Simulation summary

Formula  Space group  Theory  Result
YMn3Ni2  Cmmm, No. 65  r²SCAN  imaginary part of the interband dielectric function at 3 eV 14; imaginary part of the interband dielectric function at 5 eV 7.2
Y5Rh2Ag  I4/mcm, No. 140  r²SCAN  imaginary part of the interband dielectric function at 3 eV 12; imaginary part of the interband dielectric function at 5 eV 4.7
L12 PdCu3  Pm-3m, No. 221  r²SCAN  imaginary part of the interband dielectric function at 0.5 eV 8.5; imaginary part of the interband dielectric function at 0.75 eV 7.2; imaginary part of the interband dielectric function at 1 eV 14; imaginary part of the interband dielectric function at 1.25 eV 23; imaginary part of the interband dielectric function at 1.5 eV 23; imaginary part of the interband dielectric function at 2 eV 15
Nb5WMn4  P4/mmm, No. 123  r²SCAN  imaginary part of the interband dielectric function at 3 eV 26; imaginary part of the interband dielectric function at 5 eV 17
PdCu12Au3  P4/mmm  r²SCAN  imaginary part of the interband dielectric function at 0.5 eV 181; imaginary part of the interband dielectric function at 0.75 eV 62; imaginary part of the interband dielectric function at 1 eV 26; imaginary part of the interband dielectric function at 1.25 eV 12; imaginary part of the interband dielectric function at 1.5 eV 8.8; imaginary part of the interband dielectric function at 2 eV 10
Ba3Pt8Zn  R3m, No. 160  r²SCAN  imaginary part of the interband dielectric function at 0.5 eV 40; imaginary part of the interband dielectric function at 0.75 eV 30; imaginary part of the interband dielectric function at 1 eV 20; imaginary part of the interband dielectric function at 1.25 eV 16; imaginary part of the interband dielectric function at 1.5 eV 21; imaginary part of the interband dielectric function at 2 eV 25
Sc2MoRh9  P4/mmm  r²SCAN  imaginary part of the interband dielectric function at 0.5 eV 75; imaginary part of the interband dielectric function at 0.75 eV 63; imaginary part of the interband dielectric function at 1 eV 65; imaginary part of the interband dielectric function at 1.25 eV 61; imaginary part of the interband dielectric function at 1.5 eV 50; imaginary part of the interband dielectric function at 2 eV 36
LaY2ScSe4  P2/m  r²SCAN  imaginary part of the interband dielectric function at 0.5 eV 12; imaginary part of the interband dielectric function at 0.75 eV 4.5; imaginary part of the interband dielectric function at 1 eV 3.5; imaginary part of the interband dielectric function at 1.25 eV 3.0; imaginary part of the interband dielectric function at 1.5 eV 2.6; imaginary part of the interband dielectric function at 2 eV 2.6
Ca5AgGa2  I4/mcm  r²SCAN  imaginary part of the interband dielectric function at 0.5 eV 81; imaginary part of the interband dielectric function at 0.75 eV 41; imaginary part of the interband dielectric function at 1 eV 26; imaginary part of the interband dielectric function at 1.25 eV 20; imaginary part of the interband dielectric function at 1.5 eV 25; imaginary part of the interband dielectric function at 2 eV 13
Ca2Pt6GeP  Pmmn  r²SCAN  imaginary part of the interband dielectric function at 3 eV 10; imaginary part of the interband dielectric function at 5 eV 5.4
VCuZn  I4mm, No. 107  r²SCAN  imaginary part of the interband dielectric function at 3 eV 15; imaginary part of the interband dielectric function at 5 eV 7.9
Zr2Ni6Al  P-3m1  r²SCAN  imaginary part of the interband dielectric function at 0.5 eV 76; imaginary part of the interband dielectric function at 0.75 eV 55; imaginary part of the interband dielectric function at 1 eV 42; imaginary part of the interband dielectric function at 1.25 eV 34; imaginary part of the interband dielectric function at 1.5 eV 34; imaginary part of the interband dielectric function at 2 eV 25
HfIrZn11  C2/m, No. 12  r²SCAN  imaginary part of the interband dielectric function at 3 eV 18; imaginary part of the interband dielectric function at 5 eV 8.1
Sr3Y3ScS8  R-3m, No. 166  r²SCAN  imaginary part of the interband dielectric function at 3 eV 0.34; imaginary part of the interband dielectric function at 5 eV 4.6
Hf3O  P6322  r²SCAN  imaginary part of the interband dielectric function at 0.5 eV 38; imaginary part of the interband dielectric function at 0.75 eV 28; imaginary part of the interband dielectric function at 1 eV 24; imaginary part of the interband dielectric function at 1.25 eV 26; imaginary part of the interband dielectric function at 1.5 eV 23; imaginary part of the interband dielectric function at 2 eV 17
Ca2Au9Zn3  C222, No. 21  r²SCAN  imaginary part of the interband dielectric function at 3 eV 6.3; imaginary part of the interband dielectric function at 5 eV 5.1
YRuPtSi2  I-4m2, No. 119  r²SCAN  imaginary part of the interband dielectric function at 0.5 eV 29; imaginary part of the interband dielectric function at 0.75 eV 30; imaginary part of the interband dielectric function at 1 eV 30; imaginary part of the interband dielectric function at 1.25 eV 22; imaginary part of the interband dielectric function at 1.5 eV 20; imaginary part of the interband dielectric function at 2 eV 20
LaTiIr2Ga  I-4m2, No. 119  r²SCAN  imaginary part of the interband dielectric function at 0.5 eV 50; imaginary part of the interband dielectric function at 0.75 eV 56; imaginary part of the interband dielectric function at 1 eV 34; imaginary part of the interband dielectric function at 1.25 eV 23; imaginary part of the interband dielectric function at 1.5 eV 17; imaginary part of the interband dielectric function at 2 eV 19
Er4Ir7Ge6  Im-3m  r²SCAN  imaginary part of the interband dielectric function at 0.5 eV 23; imaginary part of the interband dielectric function at 0.75 eV 13; imaginary part of the interband dielectric function at 1 eV 7.9; imaginary part of the interband dielectric function at 1.25 eV 8.5; imaginary part of the interband dielectric function at 1.5 eV 11; imaginary part of the interband dielectric function at 2 eV 16
NiB  I41/amd, No. 141  r²SCAN  imaginary part of the interband dielectric function at 0.5 eV 75; imaginary part of the interband dielectric function at 0.75 eV 23; imaginary part of the interband dielectric function at 1 eV 21; imaginary part of the interband dielectric function at 1.25 eV 24; imaginary part of the interband dielectric function at 1.5 eV 22; imaginary part of the interband dielectric function at 2 eV 20
3R-CaGe2  -  r²SCAN  imaginary part of the interband dielectric function at 0.5 eV 0.04; imaginary part of the interband dielectric function at 0.75 eV 0.58; imaginary part of the interband dielectric function at 1 eV 2.0; imaginary part of the interband dielectric function at 1.25 eV 4.0; imaginary part of the interband dielectric function at 1.5 eV 5.1; imaginary part of the interband dielectric function at 2 eV 12
ordered SrIn0.8Ga0.2  P4/mmm, No. 123  r²SCAN  imaginary part of the interband dielectric function at 3 eV 5.0; imaginary part of the interband dielectric function at 5 eV 4.5
BaAg2Zn4  I4/mmm, No. 139  r²SCAN  imaginary part of the interband dielectric function at 0.5 eV 83; imaginary part of the interband dielectric function at 0.75 eV 46; imaginary part of the interband dielectric function at 1 eV 25; imaginary part of the interband dielectric function at 1.25 eV 25; imaginary part of the interband dielectric function at 1.5 eV 27; imaginary part of the interband dielectric function at 2 eV 24
Ta3Sb  Pm-3n, No. 223  r²SCAN  imaginary part of the interband dielectric function at 0.5 eV 76; imaginary part of the interband dielectric function at 0.75 eV 54; imaginary part of the interband dielectric function at 1 eV 37; imaginary part of the interband dielectric function at 1.25 eV 30; imaginary part of the interband dielectric function at 1.5 eV 27; imaginary part of the interband dielectric function at 2 eV 24